Calculated properties

Q: What does BSE on r2SCAN give for Na5Tm4Si4O16F [I-4]?
A: The linear dichroism of the O K edge is 0.77 Mb and the depth of the O K edge's first peak under the conduction band by the Bethe-Salpeter equation is -0.8 eV.

Task: estimate the BSE on r2SCAN result for NaAuO2 [Cmcm].
Answer: linear dichroism of the O K edge 5.48 Mb and depth of the O K edge's first peak under the conduction band by the Bethe-Salpeter equation 1.8 eV

Task: estimate the BSE on r2SCAN result for rhombohedral Ga₃O₃(PO₄) [R3m].
Answer: linear dichroism of the O K edge 0.50 Mb and depth of the O K edge's first peak under the conduction band by the Bethe-Salpeter equation -0.4 eV

Q: What does BSE on r2SCAN give for orthorhombic Ti₂Sn₃O₁₀ [Cmm2]?
A: The linear dichroism of the O K edge is 2.43 Mb and the depth of the O K edge's first peak under the conduction band by the Bethe-Salpeter equation is 0.7 eV.

Q: What does BSE on r2SCAN give for X2-Sc₂SiO₅ [C2/c]?
A: The linear dichroism of the O K edge is 1.29 Mb and the depth of the O K edge's first peak under the conduction band by the Bethe-Salpeter equation is 1.5 eV.

Q: What does BSE on r2SCAN give for monoclinic YSc₃O₆ [P2₁/m]?
A: The linear dichroism of the O K edge is 1.30 Mb and the depth of the O K edge's first peak under the conduction band by the Bethe-Salpeter equation is -2.7 eV.

Q: What does BSE on r2SCAN give for rhombohedral BaGa₂Sb₂O₇ [R32]?
A: The linear dichroism of the O K edge is 2.33 Mb and the depth of the O K edge's first peak under the conduction band by the Bethe-Salpeter equation is 1.6 eV.

Task: estimate the BSE on r2SCAN result for cubic Mg₆GeO₈ [Fm-3m].
Answer: linear dichroism of the O K edge 0.00 Mb and depth of the O K edge's first peak under the conduction band by the Bethe-Salpeter equation 1.4 eV

Q: What does BSE on r2SCAN give for tetragonal ZrOS?
A: The linear dichroism of the O K edge is 1.08 Mb and the depth of the O K edge's first peak under the conduction band by the Bethe-Salpeter equation is -2.2 eV.

Q: What does BSE on r2SCAN give for triclinic LiPbP₃O₉ [P-1]?
A: The linear dichroism of the O K edge is 3.05 Mb and the depth of the O K edge's first peak under the conduction band by the Bethe-Salpeter equation is 0.0 eV.

Q: What does BSE on r2SCAN give for Bi2Si3O9 [P63/m]?
A: The linear dichroism of the O K edge is 0.844 Mb and the depth of the O K edge's first peak under the conduction band by the Bethe-Salpeter equation is 0.4 eV.

Q: What does BSE on r2SCAN give for monoclinic TmMoO₄F [P2₁/c]?
A: The linear dichroism of the O K edge is 3.03 Mb and the depth of the O K edge's first peak under the conduction band by the Bethe-Salpeter equation is 2.7 eV.

Q: What does BSE on r2SCAN give for LuCuO3 [Pnma]?
A: The linear dichroism of the O K edge is 2.78 Mb and the depth of the O K edge's first peak under the conduction band by the Bethe-Salpeter equation is 0.7 eV.

Q: What does BSE on r2SCAN give for monoclinic Dy₃BiO₃ [C2/m]?
A: The linear dichroism of the O K edge is 2.36 Mb and the depth of the O K edge's first peak under the conduction band by the Bethe-Salpeter equation is 0.3 eV.

Task: estimate the BSE on r2SCAN result for orthorhombic KSrPO₄ [Pnma].
Answer: linear dichroism of the O K edge 2.43 Mb and depth of the O K edge's first peak under the conduction band by the Bethe-Salpeter equation 0.5 eV

Task: estimate the BSE on r2SCAN result for InVO₄-V.
Answer: linear dichroism of the O K edge 3.03 Mb and depth of the O K edge's first peak under the conduction band by the Bethe-Salpeter equation 1.4 eV

Task: estimate the BSE on r2SCAN result for tetragonal NaAgO [I4/mmm].
Answer: linear dichroism of the O K edge 1.366 Mb and depth of the O K edge's first peak under the conduction band by the Bethe-Salpeter equation 0.3 eV

Q: What does BSE on r2SCAN give for HoScO3 [Pnma]?
A: The linear dichroism of the O K edge is 1.18 Mb and the depth of the O K edge's first peak under the conduction band by the Bethe-Salpeter equation is 1.2 eV.

Q: What does BSE on r2SCAN give for orthorhombic Pr₃O₄Br [Cmcm]?
A: The linear dichroism of the O K edge is 1.70 Mb and the depth of the O K edge's first peak under the conduction band by the Bethe-Salpeter equation is 0.5 eV.

Task: estimate the BSE on r2SCAN result for Ca4Al6O12S [I-43m].
Answer: linear dichroism of the O K edge 0.00 Mb and depth of the O K edge's first peak under the conduction band by the Bethe-Salpeter equation 0.4 eV

Q: What does BSE on r2SCAN give for brownmillerite Sr₂In₂O₅ [Ima2]?
A: The linear dichroism of the O K edge is 0.94 Mb and the depth of the O K edge's first peak under the conduction band by the Bethe-Salpeter equation is -4.2 eV.

Task: estimate the BSE on r2SCAN result for HgCrO4 [Cmcm].
Answer: linear dichroism of the O K edge 3.43 Mb and depth of the O K edge's first peak under the conduction band by the Bethe-Salpeter equation 1.9 eV

Q: What does BSE on r2SCAN give for hexagonal Ge₃Sb₂O₉ [P6₃/m]?
A: The linear dichroism of the O K edge is 1.45 Mb and the depth of the O K edge's first peak under the conduction band by the Bethe-Salpeter equation is 0.5 eV.

Q: What does BSE on r2SCAN give for monoclinic Dy₂O₂(SO₄) [C2/c]?
A: The linear dichroism of the O K edge is 3.03 Mb and the depth of the O K edge's first peak under the conduction band by the Bethe-Salpeter equation is 1.8 eV.